First-principles data

MoO(HCl)(NH2)_ads → MoO(NH2)_ads + HCl_ads on Mo2N(001) (β phase, Mo/N surface termination) / RPBE//rev-vdW-DF2 (remark: only an estimate, as no saddle converged; the top lies below the separated reactants or products) / activation energy from the adsorbed reactant -0.03 eV
low-density amorphous InGaZnO4 (4.75 g/cm³), Ga atom (neighbours O at 1.79, 1.83 and 1.85 Å; nearest metal Ga at 2.90 Å; 1.86 Å from the defect) at an O vacancy (charge +1; the missing O was bonded to 2 Ga and 1 Zn; nearest metals Ga at 1.7 Å, Ga at 1.9 Å, Zn at 2.3 Å, Ga at 3.6 Å and In at 3.8 Å) / r2SCAN (remark: not checked against measurements; a learned potential made the glass; this method's Ga and In couplings were 30 to 70% too small in two measured radicals; the isotropic part lacks core polarization; this form is never the stable one in HSE06) / A_iso(⁶⁹Ga) 647 MHz / smallest-magnitude principal value of the ⁶⁹Ga hyperfine tensor 606 MHz / ⁶⁹Ga hyperfine coupling A_yy (intermediate-magnitude principal value) 608 MHz / principal ⁶⁹Ga hyperfine coupling constant of largest magnitude 727 MHz
wurtzite aluminium nitride in P6_3mc, P_Al defect, charge -3, spin 1/2, about C1 symmetry, nucleus: Al with 4 N at 1.85 to 1.90 Å, 5.64 Å from the atom with the most spin / PBEsol on HSE06 geometries (remark: this charge is never the stable one; rough, as it's sensitive to the k-mesh; the isotropic part lacks core polarization) / ²⁷Al isotropic hyperfine coupling constant 12.5 MHz / ²⁷Al anisotropic hyperfine constant b (A∥ = a + 2b) 0.34 MHz
ytterbium-doped HfO2, monoclinic P21/c polymorph, 12.5% cation-site substitution, 3.12% of O sites vacant as compensation, no applied stress, one SQS realization with cell contents Hf28Yb4O62 / r2SCAN+rVV10 / mean Born charge of ytterbium 3.81 e / mean Born charge of hafnium 5.06 e / mean Born charge of oxygen -2.53 e